Σ67 (337)[1-10] symmetric tilt grain boundary in rock-salt MgO by HSE06 (remark: not checked against measurements) -> work of separation (W_sep) 2.04 J m-2